First-principles data

Q: What does PET-OMat-S (machine-learned potential) give for monoclinic AuBS2 (No. 4)?
A: The bulk modulus is 52 GPa.

Task: estimate the MACE-MPA-0 (machine-learned potential) result for SrMg2Zn2O5 (C2/m).
Answer: bulk modulus 95 GPa

Q: What does MACE-MPA-0 (machine-learned potential) give for monoclinic Sr2AgPdNi4Au4 (No. 5)?
A: The bulk modulus is 86 GPa.

Task: estimate the PET-OMAD-S (machine-learned potential) result for monoclinic ZnN6 (No. 5).
Answer: bulk modulus 14 GPa